Computed values

Crystal; Space group; Case; Theory; Remark; Electron affinity χ [eV]
lead telluride (PbTe2); I4/mcm; (100) face, 10.3 Å thick film; HSE06 hybrid DFT; doubtful; 4.7
Pb3Sn2SeTe4; Imm2; (100) face, 4.5 Å thick film; GGA-PBEsol; -; 3.7